Calculations on the reaction O-SiH2(NHtBu)* + OH → O-SiH(NHtBu)(OH)* + H (ligand's substitution by a radical; following O-H* + SiH2(NHtBu)2 → O-SiH2(NHtBu)* + tBuNH2; the grafted Si is bonded to one O of the surface) on α-cristobalite SiO2(101) with 4.9 single silanols per nm² (1.63 nm² cell) with r2SCAN+rVV10 (remark: not checked against measurements; other bonds change too) yield a reaction energy (from the separated reactants to the separated products) of 0.04 eV.

Calculations on the ligand transfer F* + Sn(acac)2 → acac* + SnF(acac), which hands acac to the added Zr atom (originally bonded to 6 F) on β-ZrF₄(100) plus one ZrF₄ formula unit (cell area 1.54 nm²) with r2SCAN+rVV10 (remark: not checked against measurements) yield a reaction energy (from the separated reactants to the separated products, in the surface's lowest form found) of -1.08 eV.

With r2SCAN+rVV10, we obtain for the reaction Si-O + CH3OH → Si-OCH3 + H-O of one molecule with one Si-O bond in amorphous SiOC (9 at.% C, no H, modeled as Si₄₂C₁₀O₆₄) (one site chosen for a low-lying TS, d(Si–O) = 1.67 Å, ∠Si–O–Si = 133°, 4 O on the attacked Si, 2 Si on the leaving O) (remark: this method missed its lab check on reaction energies; the glass is a bond-switching model) a reaction energy (from the free gas and the empty glass, negative if favourable) of -1.73 eV.

Calculations on the reaction Sb(CH3)3(g) → Sb(CH3)2* + CH3* (dissociative adsorption) at two atoms of one trimer (bare As and bare As) on GaAs (111)B (clean, 2x2 reconstruction) (surface supercell of 1.66 nm²) with RPBE//r2SCAN+rVV10 (remark: not checked against measurements; other bonds change too) yield a reaction energy (from the separated reactants to the product) of 1.52 eV.

With rev-vdW-DF2, we obtain for the rearrangement of Hf(NH₂)Br₃* into Hf(HBr)(NH)Br₂* on the Hf/N termination of HfN(100) (remark: this method puts whole depositions too far uphill) a reaction energy (each species adsorbed separately) of 2.78 eV.

Calculations on HCHO(a) → CH₂(a) + O(a) on the Al-terminated (101̄1) face of Ni₂Al₃ with RPBE//rev-vdW-DF2 (remark: not checked against measurements) yield a reaction energy (each species adsorbed separately) of -1.65 eV.

With RPBE//r2SCAN+rVV10, we obtain for the etch step (*Si)2(*SiF)SiF + F2(g) → (*Si)(*SiF)SiF2 + *SiF (F2 breaking the Si-Si back bond; doped with P; P in place of a subsurface Si, two bonds from the site) on silicon (100) surface in the 2×1 reconstruction with one fluorine atom at each end of every dimer (in-plane cell area of 1.18 nm²) (remark: not checked against measurements; a state is metallic, and so sensitive to the k-mesh; for very heavy doping, and the dopant's effect is uncertain by about 0.1 eV) a reaction energy (from the separated reactants to the product) of -6.10 eV.

Calculations on the reaction Al(CH3CH(CH2)CH3)2(Cp)* → Al(CH3CH(CH2)CH3)(Cp)* + CH3CH(CH2)CH3* on Al/Cu-terminated θ-CuAl2(101) with optB88-vdW//rev-vdW-DF2 (remark: this method puts whole depositions too far uphill) yield a reaction energy (each species adsorbed separately) of -0.05 eV.

With r2SCAN+rVV10, we obtain for the reaction Ca-O + HF → Ca-F + H-O of one molecule with one Ca-O bond in CaMgSi₂O₆ (amorphous) (at one 2.29 Å bond picked for a low transition state, with the attacked Ca bonded to 7 O, and the leaving O to 1 Si, 1 Mg and 1 Ca at angles of 93° and 143° to the bond) (remark: this method missed its lab check on reaction energies; a learned potential made the glass; other bonds change too; the search is unsure in glasses with a metal; the molecule falls apart with no barrier; includes a lasting rearrangement of the glass) a reaction energy (from the free gas and the empty glass, negative if favourable) of -1.71 eV.

With rev-vdW-DF2, we obtain for *CHCO → *CHC + *O over Rh(100) (remark: not checked against measurements) a reaction energy (each species adsorbed separately) of -0.13 eV.

Calculations on the reaction Ir(EtCp)(cod)* + O* → Ir(cyclo[C(CHCH3)CHCHCHCH])(cod)* + OH* on Ir(211) (cod: 1,5-cyclooctadiene) with r2SCAN+rVV10//rev-vdW-DF2 (remark: this method puts whole depositions too far uphill; an adsorbate's ring lies on the surface, and has nearly left its metal) yield a reaction energy (each species adsorbed separately) of -0.85 eV.

Calculations on the reaction Si2H6* → 2 SiH3* on Si-terminated CoSi2(111) precovered with 0.7 iPr-dad per nm² (1.49 nm² cell, iPr-dad: 1,4-diisopropyl-1,4-diazabutadiene) with RPBE//rev-vdW-DF2 (remark: not checked against measurements) yield a reaction energy (each species adsorbed separately) of -1.31 eV.

Calculations on the etch step ClF3(g) → Cl (on 4 Ni) + 3 F (each on 2 Ni) (ClF3 breaking its Cl-F bond) on clean Ni(100) (cell area 0.96 nm²) with RPBE//r2SCAN+rVV10 (remark: not checked against measurements) yield a reaction energy (from the separated reactants to the product) of -8.41 eV.

Calculations on the reaction SiH3Cl* → SiH2Cl* + H* on Si-terminated C54-TiSi2(111) precovered with 5.9 I per nm² (1.36 nm² cell) with optB88-vdW//rev-vdW-DF2 (remark: not checked against measurements; the surface itself rearranges; the layer has a lower arrangement that the search missed) yield a reaction energy (each species adsorbed separately) of 0.18 eV.

With optB88-vdW//rev-vdW-DF2, we obtain for the NiSi(010) surface step CH₃C(CH₃)NC(CH₂)NCH(CH₂)CH₂(ad) → CH₃C(CH₂)NC(CH₂)NCH(CH₂)CH₂(ad) + H(ad) (Ni/Si-terminated, cell edges b < a < c) (remark: not checked against measurements) a reaction energy (each species adsorbed separately) of -0.70 eV.

With RPBE//rev-vdW-DF2, we obtain for the reaction Co(tmeda)* + O* → Co(CH3N(CH3)CH2CHN(CH3)CH3)* + OH* on Co(0001) (tmeda: tetramethylethylenediamine) (remark: this method puts whole depositions too far uphill) a reaction energy (each species adsorbed separately) of 1.27 eV.

With r2SCAN+rVV10, we obtain for the reaction OH* + N2H4 → NHNH2* + H2O (surface group's replacement) on hydroxylated wurtzite ZnO(0001), with 5.6 bridging OH per nm² (1.08 nm² cell) (remark: not checked against measurements; the polar slab has an unscreened field; the product isn't quite the equation's) a reaction energy (from the separated reactants to the separated products) of -0.19 eV, a reaction energy (from the separated reactants to the adsorbed products, before desorption) of -1.38 eV and a desorption energy of the gaseous product of 1.19 eV.

With r2SCAN+rVV10//rev-vdW-DF2, we obtain for the reaction ZrCpCl3* + H* → ZrCpCl2* + HCl* on Al-terminated D023-ZrAl3(110) (remark: this method puts whole depositions too far uphill) a reaction energy (each species adsorbed separately) of 1.46 eV.

Calculations on *AlH(CH₃)₂ → *AlH(CH₃) + *CH₃ on the Al-terminated (100) facet of NiAl with r2SCAN+rVV10//rev-vdW-DF2 (remark: this method puts whole depositions too far uphill) yield a reaction energy (each species adsorbed separately) of -0.63 eV.

With HSE06-D3(BJ)//r2SCAN+rVV10, we obtain for the ligand transfer O* + BF3 → O-BF2* + F*, which hands F to a top Sn atom (originally bonded to 5 O) on clean rutile SnO₂(110) surface (cell area 1.29 nm²) (remark: not checked against measurements; sensitive to the slab's thickness) a reaction energy (from the separated reactants to the product, at the best site found) of -1.72 eV.

Calculations on the dissociation of adsorbed cyclo[C(CH₃)(SiI₂)CHCHCHCH] into adsorbed cyclo[C(CH₃)(SiI)CHCHCHCH] and adsorbed I on the Si-terminated (210) surface of HfSi (cell axes ordered b < c < a) with optB88-vdW//rev-vdW-DF2 (remark: not checked against measurements) yield a reaction energy (each species adsorbed separately) of -0.31 eV.

Calculations on Ta(CH₃O)₅(NH₃)* decomposition to Ta(CH₃O)₄(NH₃)* and CH₃O* over the N-terminated (101̄1) facet of epsilon-TaN with rev-vdW-DF2 (remark: this method puts whole depositions too far uphill) yield a reaction energy (each species adsorbed separately) of -1.65 eV.

With rev-vdW-DF2, we obtain for SiH₂Cl₂* → SiHCl₂* + H* on I-precovered, Si-terminated TaSi₂(101̄2) (6.5 I/nm²) (A = 1.53 nm²) (remark: not checked against measurements; the surface itself rearranges; an adsorbed state may be short-lived; it may split as it lands; the layer rearranges into a higher form than its reference, and a lower one may exist; the search may have missed a lower arrangement of the layer) a reaction energy (each species adsorbed separately) of 0.74 eV.

With HSE06-D3(BJ)//r2SCAN+rVV10, we obtain for the reaction SnCl2(g) → SnCl2* (addition to dangling bonds; the Sn atom bridges the two sites) at the two atoms of one dimer (bare Ge and bare Ge) on clean germanium (001) surface with a 2×1 reconstruction (surface supercell of 2.56 nm²) (remark: not checked against measurements) a reaction energy (from the separated reactants to the product) of -1.23 eV.